Calculated properties

We ran GGA-PBE on Ta4NbC5 (R-3m) (-1.5% biaxial strain in the (0001) plane, other dimensions held) and found that its average nearest-neighbor distance ⟨d_NN⟩ is 2.214 Å, its shortest C–neighbor distance in the first coordination shell is 2.207 Å and its distance from C to its farthest first-shell neighbor is 2.225 Å. We ran r²SCAN on Al3B5N8 (No. 25) (remark: doubtful) and found that its hole effective mass (harmonic mean over directions) is 1.091 m₀.